Simulation summary

Crystal; Symmetry; Functional; Remark; Formation energy [eV per atom]; experiment
Cd4Cr2O7; P63/mmc; PBE+U; -; -1.6; -
TiVO4; I-4m2; PBE; doubtful: it includes the strain energy of another functional's geometry; -2.6; -
weberite-type Y₃TaO₇; C222₁, no. 20; AM05; doubtful: it includes the strain energy of another functional's geometry; -3.5; -
TaVC2; P-6m2; MACE-MPA-0 (machine-learned potential); -; -0.3; -
tetragonal TaW₃Si₈; I4/mmm, no. 139; MACE-MPA-0 (machine-learned potential); -; -0.4; -
tetragonal magnesium hafnate (MgHfO₃); I4/mcm, no. 140; SCAN; doubtful: it includes the strain energy of another functional's geometry; -3.2; -
Nb2CrSi6; C222; r²SCAN+rVV10; doubtful: it includes the strain energy of another functional's geometry; -0.4; -
trigonal ruthenium disulphide (RuS₂); P3̄m1, no. 164; MACE-MPA-0 (machine-learned potential); doubtful: it includes the strain energy of another functional's geometry; -0.2; RuS2 (Pa-3): formation enthalpy = -49.2 kcal/mol (298 K)
tetragonal ordered PbZr₀.₅Hf₀.₅O₃; P4mm, no. 99; PBEsol; -; -2.6; -
tetragonal MoGeSi; I4mm, no. 107; LAK; doubtful: it includes the strain energy of another functional's geometry; -0.2; -
monoclinic CdMnSe₂; Cm, no. 8; PBEsol; -; -0.4; -
Cs3Cu2FeF9; P4/mmm; PBE+U; -; -2.5; -
trigonal ZrTiVN₃; P3m1, no. 156; PBEsol; -; -1.6; -
cubic CuIn₄GaS₈; F4̄3m, no. 216; PET-OMAD-S (machine-learned potential); -; -0.6; -
tetragonal Nb₂S₅; I4/mmm, no. 139; vdW-DF-cx; -; -0.6; -
Pb3Si3N8; P-6; PBE; doubtful: it includes the strain energy of another functional's geometry; 0.2; -